Calculated properties

Crystal; Space group; Case; Method; Calculated widest band gap in the vicinity of the Fermi level [eV]; Calculated HOMO-LUMO gap [eV]
Mg2InSbO6; R3; Bi substituting for Sb, 25% Bi; DD-PBE0; 4.465; 4.465
indium gallium aluminum phosphide (InGa4AlP6); C2; point defect B_Ga (site 1 of 4), 1 of 12 replaced; r2SCAN+D3(BJ); 1.749; 1.749
nickel selenide (NiSe2); -; neutral point defect Se_Ni in a sheet, 36-atom host supercell; DFT (r2SCAN); 0.344; 0.344
potassium thallium sulfide (KTlS3); Cc; point defect Te_S (next to 2 S), 1 of 18 replaced; HLE17; 1.315; 1.315